First-principles data

At the DFT (PBEsol) level, MnNiC2O6 (R-3) shows a calculated band gap of 0.94 eV.
At the SevenNet-l3i5 (machine-learned potential) level, CoNi6Pt (P4/mmm, no. 123) shows a formation energy from the elements of -0.02 eV per atom.
According to r2SCAN meta-GGA, AlGa3In2Sb6 (P3m1, no. 156) (+0.5% biaxial strain in the (0001) plane) has a volume of 31.3 A^3/atom.
According to r2SCAN meta-GGA, AlTa (Cmmm, no. 65) has a density of 10.43 g/cm3, an average distance from each atom to its closest neighbor of 2.816 Å, a c of 4.192 Å and a mean distance d_avg of the 14 nearest atoms from the Ta site of 2.998 Å.
At the DFT (PBEsol) level, hcp rhenium (+0.75% biaxial strain in the (0001) plane) shows a lowest optical-branch frequency at the BZ center (negative for an imaginary mode) of 88.49 1/cm.
According to DFT (PBE), Co3FeS8 (R-3, no. 148) (+2% biaxial strain in the (0001) plane) has a DOS within ~0.4 eV of E_F of 0.440 states/eV per atom, a near-E_F spin polarization of 58.43 %, a max. atomic spin moment m_s of 0.880 Bohr magnetons, a strain energy E_s of 8.083 meV per atom and an average in-plane stress (σ_xx + σ_yy)/2 (tensile > 0) of 4.672 GPa.
According to DFT (PBE), AlAsIn3P3 (Pmmm, no. 47) has a DOS within ~0.2 eV of E_F of 0.528 states/eV per atom.
According to DFT-LDA, PdPt (R-3m, no. 166) (on the lattice of PdNi) has an average Fermi velocity of 4.718 10⁵ m/s.
At the SevenNet-0+D3(BJ) (machine-learned potential) level, CsLiBi2O6 (R32) shows a formation energy from the elements of -1.09 eV per atom.
According to HSE06@PBE, AlGa2InO6 (R3, no. 146) (-2.25% uniaxial strain along [1-100]) has a calculated band gap of 4.65 eV.
At the DFT (PBE) level, NNb2Si (P4/mmm, no. 123) shows a DOS within ~0.2 eV of E_F of 0.618 states/eV per atom and an average Fermi velocity of 5.432 10⁵ m/s.
At the DFT (PBE) level, Ge2SiSn (Cm, no. 8) (+3% uniaxial strain along [100]) shows a strain energy E_s of 7.588 meV per atom and a uniaxial tensile stress (negative in compression) of 3.149 GPa.